Task: estimate the r2SCAN result for rhombohedral KBO$_{2}$ (potassium metaborate) in R$\bar{3}$c.
Answer: density ρ 2.40 g/cc, E$_{compound}$ − E$_{competing}$ phases -49 meV per atom and cohesive energy per atom 5.65 eV atom⁻¹
When KBO2 (R-3c) is measured, the density is 2.3 g/cm³ (298 K).

Q: What does r²SCAN+U give for orthorhombic FeOF (iron oxyfluoride) in Pmn2$_{1}$?
A: The density ρ is 4.55 g/cc and the E$_{compound}$ − E$_{competing}$ phases is 7 meV per atom.
Experiment gives FeOF (rutile, P42/mnm) a density of 4.53 g/cm³ (directly observed density).

Task: estimate the r2SCAN result for monoclinic NbHf$_{5}$N$_{6}$ in C2/m.
Answer: density ρ 12.89 g/cc, E$_{compound}$ − E$_{competing}$ phases 43 meV per atom, cohesive energy per atom 7.36 eV atom⁻¹ and density of states at the Fermi level 0.26 per eV per atom

Q: What does r2SCAN give for KFeS2 in C2/c?
A: The density ρ is 2.64 g/cc, the E$_{compound}$ − E$_{competing}$ phases is -57 meV per atom and the cohesive energy per atom is 3.90 eV atom⁻¹.
In the lab, it shows a density of 2.56 g/cm³.

Q: What does r2SCAN give for orthorhombic HgMg$_{2}$Po$_{3}$ in Fdd2?
A: The density ρ is 6.45 g/cc, the E$_{compound}$ − E$_{competing}$ phases is 15 meV per atom and the cohesive energy per atom is 2.26 eV atom⁻¹.

Q: What does r²SCAN+rVV10 give for monoclinic CH$_{2}$O$_{2}$F$_{2}$·HF in P2$_{1}$?
A: The density ρ is 2.17 g/cc, the E$_{compound}$ − E$_{competing}$ phases is 87 meV per atom and the cohesive energy per atom is 4.06 eV atom⁻¹.

Task: estimate the r²SCAN+rVV10 result for hexagonal PtMgH in P$\bar{6}$m2.
Answer: density ρ 9.89 g/cc, E$_{compound}$ − E$_{competing}$ phases 297 meV per atom, cohesive energy per atom 3.73 eV atom⁻¹ and density of states at the Fermi level 0.26 per eV per atom

Q: What does r2SCAN give for tetragonal InHgTl$_{2}$O$_{4}$ in P4/mmm?
A: The density ρ is 10.70 g/cc, the E$_{compound}$ − E$_{competing}$ phases is 449 meV per atom, the cohesive energy per atom is 2.87 eV atom⁻¹ and the density of states at the Fermi level is 0.33 per eV per atom.

Q: What does r²SCAN+rVV10 give for orthorhombic SnRb$_{2}$Cl$_{2}$F$_{2}$ in Pnma?
A: The density ρ is 3.57 g/cc and the cohesive energy per atom is 3.72 eV atom⁻¹.

Q: What does r2SCAN give for tetragonal LaNa$_{3}$N in P4/mmm?
A: The density ρ is 2.49 g/cc, the cohesive energy per atom is 2.95 eV atom⁻¹ and the density of states at the Fermi level is 0.321 per eV per atom.

Q: What does r2SCAN give for BaSnGe in Pnma?
A: The density ρ is 5.38 g/cc, the E$_{compound}$ − E$_{competing}$ phases is 41 meV per atom and the cohesive energy per atom is 3.67 eV atom⁻¹.

Task: estimate the r²SCAN+U result for LiAlW2O8 in Cm.
Answer: density ρ 6.21 g/cc and E$_{compound}$ − E$_{competing}$ phases 38 meV per atom

Q: What does r2SCAN give for lithium niobite (LiNbO$_{2}$)?
A: The density ρ is 5.75 g/cc, the E$_{compound}$ − E$_{competing}$ phases is -117 meV per atom and the cohesive energy per atom is 6.02 eV atom⁻¹.

Q: What does r2SCAN give for monoclinic IrPt$_{3}$S$_{8}$ in P2/m?
A: The density ρ is 7.43 g/cc, the E$_{compound}$ − E$_{competing}$ phases is 22 meV per atom and the cohesive energy per atom is 4.43 eV atom⁻¹.

Task: estimate the r2SCAN result for rhombohedral Al$_{2}$WC$_{2}$O in R3m.
Answer: density ρ 6.96 g/cc, E$_{compound}$ − E$_{competing}$ phases 535 meV per atom, cohesive energy per atom 6.07 eV atom⁻¹ and density of states at the Fermi level 0.27 per eV per atom

Task: estimate the r2SCAN result for cubic InPd$_{6}$Zr in Fm$\bar{3}$m.
Answer: density ρ 10.98 g/cc, cohesive energy per atom 4.75 eV atom⁻¹ and density of states at the Fermi level 0.258 per eV per atom